Task: estimate the PET-OMAD-S (machine-learned potential) result for L10 CuNi (P4/mmm) (+1.5% biaxial strain in the (100) plane).
Answer: min. optical phonon freq. at Γ (imag. as negative) 181.5 1/cm

Q: What does LDA give for rhombohedral AsGaInSb (R3m) (+4.5% uniaxial strain along [0001])?
A: The min. optical phonon freq. at Γ (imag. as negative) is 47.48 1/cm.

Task: estimate the PBE result for tetragonal aluminum orthoniobate (P-4m2).
Answer: min. optical phonon freq. at Γ (imag. as negative) 24.81 1/cm

Task: estimate the optB88-vdW result for CsCl-type osmium monosilicide (+4.5% shear strain between [110] and [001]).
Answer: min. optical phonon freq. at Γ (imag. as negative) 177.8 1/cm

Q: What does MACE-MPA-0 (machine-learned potential) give for tetragonal O6Pb2SnTa (P4/mmm)?
A: The min. optical phonon freq. at Γ (imag. as negative) is -98.87 1/cm.

Q: What does GFN1-xTB (tight binding) give for hexagonal titanium (P6/mmm)?
A: The min. optical phonon freq. at Γ (imag. as negative) is -35.26 1/cm.

Task: estimate the GFN1-xTB (tight binding) result for orthorhombic S2WZr (Pmm2) (remark: doubtful: it relaxed to a cell whose proportions differ from the given one's by over 8%).
Answer: min. optical phonon freq. at Γ (imag. as negative) 50.84 1/cm

Task: estimate the SevenNet-0 (machine-learned potential) result for tetragonal ordered Mg0.2Zn0.8O (I-4m2).
Answer: min. optical phonon freq. at Γ (imag. as negative) 87.49 1/cm

Task: estimate the MACE-MPA-0 (machine-learned potential) result for rhombohedral Al3CdGaO8Zn (R3m) (+1.5% biaxial strain in the (0001) plane).
Answer: min. optical phonon freq. at Γ (imag. as negative) 141.3 1/cm

Q: What does PBEsol give for orthorhombic BaHf2O6Pb (Pmm2)?
A: The min. optical phonon freq. at Γ (imag. as negative) is 35.27 1/cm, the average electronic part of the relative permittivity is 5.330 and the zero-frequency electronic refractive index (directional average) is 2.309.

Q: What does SevenNet-0 (machine-learned potential) give for orthorhombic Co3PdSi8 (Cmmm)?
A: The min. optical phonon freq. at Γ (imag. as negative) is -32.00 1/cm.

Q: What does PET-OMat-S (machine-learned potential) give for trigonal BIn2Sb3 (P-3m1)?
A: The min. optical phonon freq. at Γ (imag. as negative) is 16.44 1/cm.

Q: What does PET-OMAD-S (machine-learned potential) give for a sheet of ScAsSe2Te?
A: The min. optical phonon freq. at Γ (imag. as negative) is 46.41 1/cm.

Q: What does PBEsol give for hexagonal-diamond Ge (P63/mmc) (+3.6% biaxial strain in the (10-10) plane)?
A: The min. optical phonon freq. at Γ (imag. as negative) is 55.26 1/cm.

Task: estimate the MACE-MPA-0 (machine-learned potential) result for orthorhombic HfNb3O8 (Immm).
Answer: min. optical phonon freq. at Γ (imag. as negative) 69.29 1/cm

Task: estimate the PET-OMAD-S+D3(BJ) (machine-learned potential) result for rhombohedral ordered CdS0.6Se0.4 (R3m) (+2% biaxial strain in the (0001) plane, other dimensions held).
Answer: min. optical phonon freq. at Γ (imag. as negative) 24.62 1/cm